Calculated properties

r2SCAN meta-GGA run on monoclinic AgAu5S2F4 (C2/m, monoclinic) (remark: doubtful: the cell and its end members may not have kept one structure) finished: excess enthalpy over a mechanical mixture of Immm Ag3SF2 and Immm Au3SF2 = 13.85 meV per atom
DFT (PBEsol) run on orthorhombic AgAu2SF2 (Immm, orthorhombic) (remark: doubtful: the cell and its end members may not have kept one structure) finished: excess enthalpy over a mechanical mixture of Immm Ag3SF2 and Immm Au3SF2 = 43.26 meV per atom